Calculated properties

Task: estimate the rev-vdW-DF2 result for atomic Al adsorbed on Al-terminated NiAl(100) (1.0 nm² cell) (remark: not checked against measurements).
Answer: adsorbate formation energy averaged over the layer, 16.1 nm⁻², taking Al(s) as the zero of energy for Al -0.13 eV

Q: What does r2SCAN ΔSCF on r2SCAN+rVV10 geometries give for an O atom (in Cl2MoO; bonded to Mo) of the adsorbed product of the step O-MoOCl3* + H → O-MoOCl2* + HCl (earlier: MoOCl4 binds at O-H and loses Cl as HCl) on α-cristobalite SiO2(101) with 4.9 single silanols per nm² (coverage 0.61 per nm²) (remark: not checked against measurements; the product may have lower forms)?
A: The O 1s XPS chemical shift referenced to the O atom bonded to Mo in the free MoOCl₄ molecule is -1.75 eV, the initial-state part of BE(O 1s) − BE(1s of Mo-bonded O in MoOCl₄ gas) is -1.34 eV and the final-state term of ΔBE(O 1s) vs. gas-phase MoOCl₄ (reference O bonded to Mo) is -0.41 eV.

Task: estimate the optB88-vdW//r2SCAN+rVV10 result for the reaction F* + HfCl4 → Cl* + HfFCl3 on amorphous Al₂O₃ with 7.2 × 10¹⁴ F atoms/cm² (1.11 nm² cell) (remark: not checked against measurements; one patch of a glass that a learned potential made; other bonds change too; the slab has a lower form).
Answer: E(adsorbed products) − E(separated reactants) -1.55 eV, reaction energy between isolated reactants and isolated products 0.01 eV and desorption energy of the gaseous by-product 1.56 eV

Task: estimate the ωB97M-V//ωB97X-D3(BJ) result for the gas-phase dissociative ionization e⁻ + HfBr(NMe2)3 → Hf(NMe2)3⁺ + Br + 2 e⁻ (remark: not checked against measurements).
Answer: thermodynamic threshold (T = 0 K) 10.25 eV

Q: What does transition-state theory on rev-vdW-DF2//r2SCAN+rVV10 (no better than guessing on published processes) give for the initial uptake of tricarbonyl(trimethylenemethane)ruthenium after the inhibitor aniline (100 Pa; a full layer wherever it stays) on model Cu native oxide (Cu₂O(100), [μ-OH] = 5.6 nm⁻²) vs. a-SiO₂ ([OH] = 4.1 nm⁻²) (precursor at 10 Pa) (remark: this method missed its lab check on sticking probabilities; first steps on ideal surfaces, not a film's selectivity; one patch of a glass that a learned potential made; the reference surface relaxed to a lower form; the slab has a lower form; this approach missed its lab check on selectivity; uptake on oxidised Cu may be too low)?
A: The decimal log of the ratio of uptake rates on oxidized Cu and on SiO₂ at 150 °C is -42.7.

Task: estimate the B2GP-PLYP-D3(BJ)//ωB97X-D3(BJ) result for the gas-phase dissociative ionization e⁻ + ZnMe(OEt) → ZnMe + OEt⁺ (rearranged) + 2 e⁻ (remark: not checked against measurements).
Answer: thermodynamic threshold (T = 0 K) 10.02 eV

Q: What does HSE06 + transition-state theory with a kT/h prefactor give for nitrogen vacancy near the interface of (0001)-oriented GaN with Al₂O₃ (0.9 Å into the GaN from interface 2, the N face, (000-1), of GaN against Al2O3, total charge +2, reaction: H in the N vacancy → the vacancy + H on a nearby anion) (remark: one path at one site in one model; the products have a lower arrangement; not checked against measurements)?
A: The log10(k_rev/s⁻¹) with zero-point energy correction at 125 °C is 9.8 and the log10(k_rev/s⁻¹) with zero-point energy correction at 400 °C is 11.3.

Q: What does r2SCAN+rVV10//rev-vdW-DF2 give for CH₃I/Cu(111) (remark: the same calculation in rev-vdW-DF2 missed its lab check on binding energies)?
A: The adsorption free energy in the harmonic approximation at 200 °C and 10 Pa is 0.31 eV, the adsorption free energy in the harmonic approximation at 300 °C and 10 Pa is 0.52 eV and the adsorption free energy in the harmonic approximation at 400 °C and 10 Pa is 0.73 eV.

Q: What does optB88-vdW//rev-vdW-DF2 give for the dissociation of adsorbed Mo(NH₂)F₃ into adsorbed Mo(NH)F₃ and H on Mo/N-terminated β-Mo₂N(001) (remark: this method puts whole depositions too far uphill)?
A: The reaction energy E_rxn, non-interacting separate adsorbates is -0.11 eV.

Task: estimate the r2SCAN+rVV10 result for a Pt atom (bonded to 8 C) of intact adsorbed Pt(MeCp)Me3 on Ir(111) with a quarter monolayer of O adsorbed at fcc hollows in a (2×2) pattern (coverage 0.98 per nm²).
Answer: shortest Pt–C bond length 2.05 angstrom, maximum bond distance r_max(Pt–C) 2.42 angstrom and vertical position with respect to the top non-H surface atom prior to adsorption 3.5 angstrom

Q: What does r2SCAN ΔSCF on r2SCAN+rVV10 geometries give for an O atom (bonded to H and C, and to Co of the surface) of intact adsorbed iPrOH on clean (0001) surface of cobalt (coverage 1.19 per nm²) (remark: the hole is probably overscreened in this small cell)?
A: The O 1s BE (vs. EF, one-point calibration to experiment) is 532.55 eV.

Q: What does rev-vdW-DF2 give for an adlayer of CH₃CH(CH₃)O on the Al-terminated (110) surface of Al₃Ti (1.4 nm² cell) (remark: not checked against measurements)?
A: The mean formation energy per adsorbate at 0.7 per nm², referenced to CH₄(g), H₂O(g) and H₂(g) is 0.58 eV, the mean formation energy per adsorbate at 1.4 per nm², referenced to CH₄(g), H₂O(g) and H₂(g) is 0.58 eV, the mean formation energy per adsorbate at 2.9 per nm², referenced to CH₄(g), H₂O(g) and H₂(g) is 0.59 eV, the mean formation energy per adsorbate at 3.6 per nm², referenced to CH₄(g), H₂O(g) and H₂(g) is 0.57 eV, the mean formation energy per adsorbate at 4.3 per nm², referenced to CH₄(g), H₂O(g) and H₂(g) is 0.65 eV and the mean formation energy per adsorbate at 5.0 per nm², referenced to CH₄(g), H₂O(g) and H₂(g) is 0.86 eV.

Task: estimate the DFT-r2SCAN result for an H atom (neighbours Zn at 1.67 Å (which has 3 O), Zn at 1.68 Å (4 O); nearest O at 2.91 and 2.95 Å) at an O vacancy holding one H (charge 0; as H on metal; the missing O was bonded to 1 In and 2 Zn; nearest metals Zn at 1.8 Å, Zn at 2.2 Å, Zn at 2.8 Å, In at 3.0 Å and Zn at 3.3 Å) in amorphous phase of In-Ga-Zn-O with 1:1:2 cation stoichiometry (remark: a learned potential made the glass; it may ionize in a larger cell; this form is never the stable one in HSE06).
Answer: s-projected atomic spin population (PAW sphere) 0.008 electrons

Q: What does ωB97X-D3(BJ) give for the formation of RuH(C₆H₆)I from Ru(C₆H₆) and HI by gas-phase oxidative addition?
A: The distance in the product between the formerly bonded I and H atoms is 2.91 angstrom, the Mayer bond order (MBO) of the cleaved I–H bond in the product is 0.03, the length of the newly formed Ru–I bond in the product is 2.56 angstrom, the Mayer bond index for the Ru-I bond formed in the product is 1.02, the length of the newly formed Ru–H bond in the product is 1.60 angstrom and the Mayer bond index for the Ru-H bond formed in the product is 0.91.

Q: What does HSE06-D3//r2SCAN+rVV10 give for WCl5 adsorbed on bare monoclinic ZrO2(-111) (coverage 0.75 per nm², intact) (remark: not checked against measurements; at best metastable, as a reacted form is lower in r2SCAN+rVV10)?
A: The adsorbate binding energy Eb (more negative = stronger binding) is -3.99 eV.

Task: estimate the DFT-r2SCAN result for Hf_Ga in indium gallium zinc oxide [No. 160] (ordered model, charge +1).
Answer: radial distance R of the 3 nearest O atoms from Hf 1.98 angstrom, stretching force constant between hafnium and each of its 3 nearest oxygen atoms 15.5 eV/Å², d(Hf–O) for the 4th–5th nearest O atoms 2.05 angstrom and Hf–O stretching force constant for the 4th to 5th nearest O atoms 8.0 eV/Å²

Task: estimate the rev-vdW-DF2 result for solid W(C2HF2N)(CO)5 (C2HF2N has SMILES [C-]#[N+]C(F)F) (molecular crystal, space group P-1, 2 formula units per primitive cell, hypothetical packing copied from the Cr analogue).
Answer: mean W–C bond distance 2.054 angstrom, shortest intermolecular oxygen–hydrogen contact distance 2.34 angstrom, shortest intermolecular fluorine–carbon contact distance 3.11 angstrom, shortest intermolecular oxygen–carbon contact distance 3.17 angstrom and shortest intermolecular tungsten–fluorine contact distance 4.00 angstrom

Task: estimate the r2SCAN with a full core hole result for an O atom (neighbours In at 2.10 Å (which has 5 O), In at 2.16 Å (4 O), In at 2.26 Å (6 O), In at 2.45 Å (6 O); 2.27 Å from the defect) at an O vacancy (charge +2; the missing O was bonded to 3 In; nearest metals In at 2.1 Å, In at 2.2 Å, In at 2.3 Å, In at 3.2 Å and In at 3.3 Å) in amorphous phase of In-Ga-Zn-O with 3:1:1 cation stoichiometry (remark: such values missed their lab check; a learned potential made the glass).
Answer: chemical shift of the O K absorption edge onset vs. the same atom with the defect absent -0.53 eV and O K-edge absorption centroid shift relative to the same atom without the defect -0.01 eV

Task: estimate the binary-encounter-Bethe (BEB) theory on Hartree-Fock orbitals with an ωB97M-V threshold result for gaseous AlF3(NCMe) (name: (acetonitrile)trifluoroaluminium) (remark: not checked against measurements; its ionization threshold is unsure).
Answer: Maxwellian electron-impact ionization rate coefficient at Te = 2 eV 4.1e-17 m³/s, Maxwellian electron-impact ionization rate coefficient at Te = 3 eV 5.9e-16 m³/s, Maxwellian electron-impact ionization rate coefficient at Te = 5 eV 6.2e-15 m³/s and Maxwellian electron-impact ionization rate coefficient at Te = 10 eV 4.7e-14 m³/s

Q: What does PBEsol (partly with r2SCAN force constants) + T-matrix and Boltzmann transport give for F_As in indium arsenide (neutral, F relaxed off the site, like an interstitial beside a vacancy, 1e20 defects/cm³) (remark: the same calculation in r2SCAN missed its lab check; the host's gap nearly or wholly closes in this functional; rough, as an atom is too loosely held to be harmonic)?
A: The lattice thermal conductivity κL at 300 K for a boundary mean free path of 20 nm is 2.13 W m-1 K-1, the lattice thermal conductivity κL at 300 K for a boundary mean free path of 100 nm is 3.35 W m-1 K-1 and the lattice thermal conductivity κL at 300 K for a boundary mean free path of 1000 nm is 4.91 W m-1 K-1.

Q: What does DFT-HSE06 give for interstitial Mo in BN [F-43m]?
A: The shortest Mo–N separation, defect charge +3 is 1.82 angstrom, the shortest Mo–N separation, defect charge +2 is 1.85 angstrom, the shortest Mo–B separation, defect charge +1 is 1.87 angstrom, the shortest Mo–B separation, defect charge 0 is 1.87 angstrom and the shortest Mo–B separation, defect charge -2 is 1.86 angstrom.

Task: estimate the LAK on r2SCAN geometries result for an O atom (bonded to 1 In and 2 Zn at 1.91 to 2.07 Å) in amorphous oxide of In and Zn in the atomic ratio 1:2 (defect-free, quenched sample 1) (remark: such values missed their lab check; a learned potential made the glass).
Answer: NQCC C_Q for ¹⁷O 3.52 MHz

Q: What does B2GP-PLYP-D3(BJ)//ωB97X-D3(BJ) give for gaseous AlMe2I (name: iododimethylaluminium) (remark: not checked against measurements)?
A: The adiabatic electron affinity is 0.54 eV and the anion vertical electron detachment energy (VEDE) is 1.46 eV.

Q: What does rev-vdW-DF2//r2SCAN+rVV10 give for (1-ethyl-1,4-cyclohexadiene)(ethylbenzene)ruthenium adsorbed on bare Ru(0001) (1.01 nm² cell) (remark: this method missed its lab check on desorption; crowded by its periodic images; the adsorbed molecule has a nearly broken bond)?
A: The molecular ΔE_ads (negative for binding) is -2.82 eV.

Q: What does HSE06 on r2SCAN geometries give for an O atom (bonded to 2 In and 2 Zn; 3.34 Å from the defect) at an O vacancy (charge 0; the missing O was bonded to 2 In and 2 Zn; nearest metals In at 1.8 Å, In at 2.2 Å, Zn at 2.4 Å, Zn at 3.0 Å and Zn at 3.4 Å) in amorphous In-Ga-Zn oxide (In:Ga:Zn = 1:1:4) (remark: such values missed their lab check; a learned potential made the glass; it may ionize in a larger cell)?
A: The NQCC C_Q for ¹⁷O is -2.09 MHz.

Task: estimate the DFT-PBEsol result for a coherent rutile TiO₂/SnO₂ multilayer with periodic (100) stacking (1 and 1 cation planes in turn, stress-free, space group Cmm2, the ideal rutile cell's axes) (remark: the same calculation in r2SCAN+rVV10 missed its lab check; undoped rutile TiO2 comes out much too soft).
Answer: soft TO mode frequency for E ∥ a 231 cm-1, soft-mode frequency ωs in the b direction 231 cm-1, polar soft-mode frequency ωSM along c 140 cm-1, Δε_soft/ε_ion along a 0.33, soft-mode fraction of the ionic dielectric constant along b 0.33 and fraction of the c-axis ionic permittivity due to the soft mode 0.43

Task: estimate the r2SCAN+rVV10 result for the band of the umbrella of CH3 bonded to N (one mode per cell) at the reacting site after the step Si-H* + Hf(NEtMe)4 → Si-NEtMe* + HfH(NEtMe)3 on Si(100)-(2×1), with one H on each dimer atom (1.2 nm² cell) (remark: the product may have lower forms).
Answer: harmonic normal-mode frequency 1440 cm-1

Task: estimate the r2SCAN+rVV10 result for wurtzite GaN with Ca on 16.7% of the cation sites and Hf on 16.7% of the cation sites ((0001) film at 0% biaxial strain, one quasi-random Ga32Ca8Hf8N48 cell).
Answer: effective number of nearest neighbors of N 3.6 and average length of bonds to N 1.994 angstrom

Task: estimate the DFT-r2SCAN result for a Zn atom (neighbours O at 1.92, 1.93, 1.97 and 2.13 Å; nearest metal Zn at 3.09 Å; 2.26 Å from the defect) at interstitial H (charge 0; as H on metal; nearest metals Zn at 1.8 Å, Zn at 2.3 Å, Zn at 2.3 Å, Ga at 2.3 Å and Ga at 2.5 Å) in amorphous phase of In-Ga-Zn-O with 4:1:1 cation stoichiometry (remark: a learned potential made the glass; the structure isn't a minimum in HSE06; the isotropic part lacks core polarization; this form is never the stable one in HSE06).
Answer: ⁶⁷Zn Fermi contact coupling constant -13.0 MHz, principal ⁶⁷Zn HFCC (smallest in magnitude) -11.9 MHz, ⁶⁷Zn hyperfine principal value (intermediate in magnitude) -13.2 MHz and principal value of A(⁶⁷Zn) with the largest magnitude -14.0 MHz

Task: estimate the HSE06 on r2SCAN geometries result for an extra Zn atom in amorphous TiO2 (charge +2, mean over cells) (remark: not checked against measurements; a learned potential made the glass).
Answer: effective migration barrier over 10 Å, measured from the lowest site 2.08 eV

Task: estimate the RPBE result for a single Ru adatom on Rh(111) covered by one pseudomorphic Co layer (remark: the same calculation in r2SCAN+rVV10 missed its lab check on metal adatoms; it's partly embedded in the top layer; functionals disagree on its spin; the added element's arrangement is assumed).
Answer: adatom binding energy relative to the free atom (negative = bound) -4.566 eV

Q: What does r2SCAN+rVV10 give for hydroxylated monoclinic HfO2(001), with 7.6 bridging OH per nm², after replacing 0.9 OH per nm² by Br (1.05 nm² cell) (remark: from a provisional projection)?
A: The ICOHP_avg,before of retained Hf–O back bonds for surface Hf that ends up bonded to 1 added Br is -5.05 eV and the mean ICOHP of remaining hafnium–oxygen back bonds after the modification at surface Hf attached to 1 added Br is -4.59 eV.